First-principles data

vdW-DF-C09 predicts that Ag₂Li₄La (space group I4/mmm) (on the lattice of LaPd4Ag2) has a N(E) within ~0.2 eV of E_F of 0.582 states/eV per atom.